Simulation summary

Q: What does PET-MAD-S 1.6 (machine-learned potential) give for orthorhombic Mg8Au3Sn2 [Cmmm, No. 65]?
A: The E_f is -0.37 eV/atom.

Task: estimate the HSE06 result for the (110) surface of TaCu2Zn3 [P4/mmm] (8.0 Å film) (remark: doubtful: it includes the strain energy of another functional's geometry).
Answer: surface energy 1.64 J m⁻²

Task: estimate the r2SCAN result for the (110) facet of cubic PdAl2 [Fm-3m, No. 225] (10.4 Å film).
Answer: electronic DOS in a window of about ±0.2 eV centered on the Fermi energy 0.428 states/eV per atom

Task: estimate the AM05 result for the (010) facet of monoclinic CsMgInAs2 [C2/m, No. 12] (8.8 Å film).
Answer: E_vac − E_CBM 2.79 eV

Task: estimate the PBEsol result for the (100) facet of stannite Ag2CdGeSe4 (14.7 Å film).
Answer: surface energy 0.51 J m⁻²

Task: estimate the rev-vdW-DF2 result for orthorhombic TaNb2Mo3 [Cmm2, No. 35] (remark: doubtful: it includes the strain energy of another functional's geometry).
Answer: E_f -0.08 eV/atom

Task: estimate the HSE12s result for the (11-20) facet of trigonal YSc2S3 [P-3m1, No. 164] (7.4 Å film).
Answer: electronic DOS in a window of about ±0.2 eV centered on the Fermi energy 0.415 states/eV per atom

Q: What does r2SCAN give for the (010) facet of monoclinic ZrTiSiGe [Pm, No. 6] (12.9 Å film)?
A: The mean nearest-neighbour distance is 2.561 Å, the separation of the film's two opposite outermost atomic planes is 11.44 Å and the smallest interatomic separation is 2.451 Å.

Task: estimate the r2SCAN result for the (100) surface of orthorhombic LuFeO3 [Pnma] (5.5 Å film) (remark: doubtful: the result may have an error that comes from the set-up or the analysis).
Answer: maximum spin magnetic moment on a single atom 3.869 Bohr magnetons

Q: What does PBEsol give for the (100) facet of monoclinic W7Mo5 [C2/m, No. 12] (13.3 Å film)?
A: The work function is 4.74 eV.

Task: estimate the HSE06 result for an Ag_Mn center in CuAu-I-type PtMn (1 in 16).
Answer: electronic DOS in a window of about ±0.4 eV centered on the Fermi energy 0.250 states/eV per atom, spin polarisation near the Fermi level -2.35 %, total magnetization of the cell 4.456 Bohr magnetons and maximum spin magnetic moment on a single atom 4.433 Bohr magnetons

Q: What does SevenNet-0 (machine-learned potential) give for triclinic Sc14Hf14Ir19Pd2 [P-1, No. 2] (middle pair) (remark: doubtful: the cells may differ in a second way, such as a distortion that only some of them made, so their differences needn't come from the stated change)?
A: The pair binding energy (negative = bound) is 0.021 eV.